Computed values

At the ωB97X-D3(BJ) level, gaseous CuCl(NCMe)⁻ (doublet, rearranged, anion of: (acetonitrile)chlorocopper) shows a Hirshfeld atomic charge of Cu of 0.18 e, a Hirshfeld atomic charge of Cl of -0.56 e, a Hirshfeld spin population ρ_spin(Cu) of 0.11 and a Hirshfeld spin population ρ_spin(Cl) of 0.01.